| Crystal | Symmetry | System | Theory | Remark | Result |
|---|---|---|---|---|---|
| wurtzite AlN | P63mc | interstitial Mo, neutral | DFT-PBEsol | from a small supercell, whose images affect the defect strongly | Mo–Al distance (4th to 6th nearest Al atoms) 2.44 Å; Mo–Al stretching force constant for the 4th to 6th nearest Al atoms 7.2 eV/Å² |
| Si-Si bond breaking in Si(GeH<sub>3</sub>)<sub>2</sub>(OH)-SiH<sub>3</sub> (cluster model of SiGe, etchant: HF, solvent: water) | - | plus 3 explicit H2O, etchant conc. 1 M, proceeding associatively on a path other than the lowest found | ωB97M-V/C-PCM//B3LYP-D4 | this method missed its lab check | ΔG‡(25 °C, largest rise from reactants or any earlier minimum) 108.1 kJ mol⁻¹ |
| gaseous Re(OH) | - | name: hydroxorhenium | ωB97X-D3(BJ) | - | E<sub>ZPE</sub> 0.328 eV |
| gaseous Mn(OH) | - | name: hydroxomanganese | binary-encounter-Bethe (BEB) theory on Hartree-Fock orbitals with an ωB97M-V threshold | not checked against measurements; Hartree-Fock's electronic state may differ from DFT's | Maxwell-averaged electron ionisation rate coefficient ⟨σv⟩ at T<sub>e</sub> = 2 eV 5.2e-16 m³/s; Maxwell-averaged electron ionisation rate coefficient ⟨σv⟩ at T<sub>e</sub> = 3 eV 2.7e-15 m³/s; Maxwell-averaged electron ionisation rate coefficient ⟨σv⟩ at T<sub>e</sub> = 5 eV 1.2e-14 m³/s; Maxwell-averaged electron ionisation rate coefficient ⟨σv⟩ at T<sub>e</sub> = 10 eV 4.7e-14 m³/s |
| CuAu-ordered GaAlAs<sub>2</sub> | No. 115 | substitutional germanium on the aluminum site, alloy with ordered site occupancies | hybrid DFT (HSE06) | - | shortest Ge–As separation, defect charge +1 2.45 Å; Ge off-site displacement, q = +1 0.01 Å |
| cubic ruthenium monoaluminide | No. 221 | step along [010] on the Al-ended (100) surface, unreconstructed, one layer high, from the vicinal (401) surface with terraces 11.9 Å wide, second lowest-energy edge termination in PBEsol at midway chemical potentials, whose least coordinated atom is Al with 8 neighbours, with 0.5 fewer Al atoms per period than the crystal and its terraces would have | LDA on rescaled PBEsol geometries | such dipoles came out smaller than the few measured ones | step dipole moment per repeat unit (positive when it reduces the work function) -0.640 D |
| O<sub>2</sub>(ads) → 2 O(ads) on Ru(0001) with 5.9 preadsorbed O atoms per nm² | - | slab area 1.02 × 10⁻¹⁴ cm² per cell | rev-vdW-DF2 | this method missed its lab check on clean surfaces' barriers; any barrier to entering the layer is left out; no saddle, as the path falls straight to the products; the top lies below the separated reactants or products | peak energy of the proposed reaction pathway with respect to the gaseous reactant -1.99 eV |
| an extra Cu atom in amorphous Al2SiO5 | - | charge +1, mean over cells | RPA on r2SCAN's orbitals | not checked against measurements; a learned potential made the glass; from 1 of 2 cells | E<sub>m</sub> − E<sub>m</sub>(r2SCAN) for migration 10 Å from the lowest site 0.14 eV |
| cubic Laves phase Au<sub>2</sub>Bi | - | cell and coordinates from the r²SCAN meta-GGA | r2SCAN + Boltzmann transport with a constant mean free path | not checked against measurements | three-axis average of the transverse orbital MR at a field-mean free path product of 100 T nm 2.5 %; three-axis average of the transverse orbital MR at a field-mean free path product of 1000 T nm 69 %; orbital Δρ/ρ (B ∥ I, three-axis average, Bℓ = 100 T nm) 1.1 %; orbital Δρ/ρ (B ∥ I, three-axis average, Bℓ = 1000 T nm) 9.8 % |
| cubic columbium | No. 229 | [110] tensile deformation with full transverse and shear relaxation | RPBE | - | Cauchy stress at 1% tensile strain 0.58 GPa; Cauchy stress at 2.5% tensile strain 1.33 GPa; Cauchy stress at 5% tensile strain 3.05 GPa; Cauchy stress at 7.5% tensile strain 5.85 GPa; Cauchy stress at 10% tensile strain 8.85 GPa; Cauchy stress at 12.5% tensile strain 11.9 GPa |
| bare TiN (100) substrate | - | surface Ti atom (bonded to 5 N, and to O of the adsorbate; level with the adsorbate-free surface's top heavy atom) beside intact adsorbed N2O, θ = 0.86 nm⁻² | RPBE ΔSCF on r2SCAN+rVV10 geometries | its lab check passed, but had no case like this; at best metastable, as a reacted form is lower | binding energy offset of the titanium 2p3/2 photoemission peak from the substrate's own peak 0.34 eV |
| single oxygen vacancy near the interface between (100)-oriented orthorhombic Hf<sub>0.5</sub>Zr<sub>0.5</sub>O<sub>2</sub> and the amorphous SiO<sub>2</sub> beneath it | - | 5.8 Å into the amorphous SiO2 from interface 2, at a site bonded to 2 Si, Fermi level at the VBM of orthorhombic Hf0.5Zr0.5O2, against O2 molecules | DFT (r2SCAN) | one site in one model; not checked against measurements | E^f (q = +2) 4.19 eV; E^f (q = +1) 4.61 eV; E^f (q = 0) 4.82 eV |
| the reaction Al(CH3CH(CH3)O)Cl* → Al(CH3CH(CH3)O)* + Cl* on Al-terminated Al3Ti(110) | - | - | optB88-vdW//rev-vdW-DF2 | this method puts whole depositions too far uphill | reaction energy E<sub>rxn</sub>, non-interacting separate adsorbates 0.94 eV |
| loss of one Cl atom from adsorbed SiHCl<sub>2</sub> to the surface, forming SiHCl* and Cl*, on Si-terminated NiSi<sub>2</sub>(111) | - | - | RPBE//rev-vdW-DF2 | not checked against measurements | reaction energy E<sub>rxn</sub>, non-interacting separate adsorbates -0.05 eV |
| clean W(100) surface | - | one impact of a neutral 15 eV He atom, target at 0 K, bombarded at normal incidence, line of incidence 1.46 and 1.59 Å from two W atoms in the top surface plane, depth zero at the highest host atom, negative on the vacuum side | r2SCAN molecular dynamics | one trajectory, not a mean | kinetic energy of the substrate at t = 126.9 fs 3.44 eV; kinetic energy of the substrate at t = 168.9 fs 3.14 eV |
| organosilicate glass (SiCOH) with CH3/Si = 1 (Si<sub>22</sub>C<sub>22</sub>O<sub>33</sub>H<sub>66</sub> model) | - | one HF molecule, energetically preferred site in one glass model, centered 2.61 Å from the nearest atom of the unperturbed network, closest approach H–O at 1.70 Å, guest at rest | r2SCAN+rVV10 | the glass is a bond-switching model | rigid-host harmonic ω<sub>max</sub> of the guest 3510 1/cm; harmonic wavenumber ν̃ of the 2nd highest guest mode in a rigid glass matrix 740 1/cm; ω<sub>harm</sub> of the guest (3rd highest mode, fixed host) 670 1/cm; 4th largest harmonic wavenumber of the guest species with the host immobilized 170 1/cm; 5th largest harmonic wavenumber of the guest species with the host immobilized 90 1/cm; 6th largest harmonic wavenumber of the guest species with the host immobilized 50 1/cm |